First-principles data

Formula  Space group  System  Method  Remark  Defect formation energy [eV]
intermetallic CoAu2CuSn4  P3m1  neutral Au vacancy (next to 1 Au, 1 Cu and 6 Sn), vs. pure elements, 32 atoms/cell  r2SCAN+SOC  doubtful: it includes the strain energy of another functional's geometry  0.9
GaAl3P3As  Cm  neutral interstitial Cu, vs. pure elements, 32 atoms/cell  N12  doubtful: it includes the strain energy of another functional's geometry  1.5
intermetallic TaRhNi4  F-43m  neutral Ta vacancy, vs. pure elements, 24 atoms/cell  revTPSS  doubtful: it includes the strain energy of another functional's geometry  6.0
intermetallic AuCu7Sn8  P-3m1  neutral Cu vacancy (site 4 of 4), vs. pure elements, 48 atoms/cell  r2SCAN+rVV10  -  0.6
titanium niobium aluminum carbide (Ti5NbAl2C4)  P3m1  neutral Ti antisite on the Al site (next to 6 Al, 3 Nb and 3 Ti), vs. pure elements, 48 atoms/cell  PET-MAD-S 1.6 (machine-learned potential)  -  0.9
Pt5S2Se6Te2  Cm  neutral Pt vacancy (next to 4 Se and 2 Te), vs. pure elements, 30 atoms/cell  rVV10  -  2.3
Ti2MnFePt2Al2  P-4m2  neutral Al-on-Ti antisite, 32-atom cell, from the pure elements  DFT (r2SCAN)  doubtful  -0.6
Ga3B2P5  R3m  neutral Ga vacancy (site 1 of 3), vs. pure elements, 30 atoms/cell  rMS-RPBEl  doubtful: it includes the strain energy of another functional's geometry  2.8
HfZrAsP  P-3m1  neutral Zr vacancy, vs. pure elements, 32 atoms/cell  hybrid DFT (HSE06)  doubtful: it includes the strain energy of another functional's geometry  4.2
intermetallic NbPt3  I4/mmm  neutral Nb vacancy, 36-atom supercell, Pt-rich conditions  PET-OMat-S (machine-learned potential)  -  0.5
Mg9InSn2  P4/mmm  neutral H interstitial, 24-atom cell, from the pure elements  PET-MAD-S 1.6 (machine-learned potential)  -  0.2
Ga8P5As3  R3m  neutral As antisite on the Ga site (site 2 of 8), vs. pure elements, 48 atoms/cell  BEEF-vdW  doubtful: it includes the strain energy of another functional's geometry  2.4
Nb2W2S3Se5  Pm  neutral W vacancy (next to 2 S and 4 Se), vs. pure elements, 24 atoms/cell  optB86b-vdW  doubtful: it includes the strain energy of another functional's geometry  4.0
titanium hafnium niobium carbide (TiHf2NbC4)  P2/m  neutral interstitial H, vs. pure elements, 32 atoms/cell  TM  doubtful: it includes the strain energy of another functional's geometry  1.1
nickel diantimonide (NiSb2)  Pa-3  neutral interstitial B, 24-atom supercell, Ni-rich conditions  N12  doubtful: it includes the strain energy of another functional's geometry  1.2
Zr3Ir2NiZn2Ga  Cm  neutral Ni antisite on the Zn site, vs. pure elements, 27 atoms/cell  DFT (r2SCAN)  -  0.7
Pd8As2P  P-1  neutral As vacancy, vs. pure elements, 33 atoms/cell  BEEF-vdW  doubtful: it includes the strain energy of another functional's geometry  1.2
copper indium manganese selenide (CuIn4MnSe8)  R3m  neutral In vacancy (4-fold site), vs. pure elements, 28 atoms/cell  DFT (PBEsol)  -  2.0
Y6As3TeS2  C2/m  neutral As vacancy (site 2 of 2), vs. pure elements, 36 atoms/cell  DFT (r2SCAN)  -  4.3
cadmium mercury selenide (Cd2HgSe3)  Cm  neutral Se self-interstitial, vs. pure elements, 30 atoms/cell  r2SCAN+SOC  doubtful: it includes the strain energy of another functional's geometry  1.4
LiNi2IO6  R3  neutral I antisite on the Li site, vs. pure elements, 40 atoms/cell  DFT (PBEsol)  -  5.2
La3SeO3  R-3  neutral O vacancy, 28-atom cell, from the pure elements  DFT (r2SCAN)  -  6.6
intermetallic Ru5Co  R32  neutral interstitial O, 24-atom supercell, Ru-rich conditions  DFT (LDA)  doubtful: it includes the strain energy of another functional's geometry  0.4
calcium palladium oxide (CaPdO3)  Cmcm  neutral O vacancy (4-fold site), vs. pure elements, 30 atoms/cell  hybrid DFT (HSE06)  doubtful: it includes the strain energy of another functional's geometry  1.9
intermetallic MgSc3Pt2  Pmc2_1  neutral Pt vacancy (next to 4 Mg and 5 Sc), vs. pure elements, 24 atoms/cell  optB88-vdW  doubtful: it includes the strain energy of another functional's geometry  3.4
intermetallic Zn7Al  C2/m  neutral Al vacancy, 32-atom supercell, Al-rich conditions  OFR2  doubtful: it includes the strain energy of another functional's geometry  0.2
ScPt5P  P4/mmm  neutral Sc vacancy, 28-atom cell, from the pure elements  LAK  doubtful: it includes the strain energy of another functional's geometry  4.4
Ga6AlAs4Sb3  Cm  neutral As vacancy (site 3 of 4), 42-atom cell, from the pure elements  DFT (PBEsol)  -  3.0
Co5NiAg2  Cm  neutral Co vacancy (site 2 of 5), 24-atom cell, from the pure elements  DFT (PBEsol)  -  1.4
MnAu5Al  P4/mmm  neutral Mn vacancy, 28-atom cell, from the pure elements  DFT (PBEsol)  -  0.4
KCdCO3F  P-6c2  neutral Cd vacancy, 42-atom cell, from the pure elements  SevenNet-l3i5 (machine-learned potential)  -  4.3
Ga5AlP3Sb3  Pmm2  neutral P vacancy (site 3 of 3), vs. pure elements, 24 atoms/cell  DFT (PBEsol)  -  2.9